Simulation summary

- ferroelectric CsH₂PO₄, (001) in-plane biaxial strain of -0.8%: DFT-HSE06 calculated smallest direct gap 7.298 eV
- boehmite (HAlO₂) (Cmc2₁), (010) in-plane biaxial strain of +0.8%: HSE06@PBE calculated smallest direct gap 7.183 eV
- cubic BiTlCs₂Br₆ (Fm3̄m): HSE06@PBE calculated smallest direct gap 2.244 eV
- triclinic BPO₄ (P1): PBE+D3(BJ) calculated smallest direct gap 5.464 eV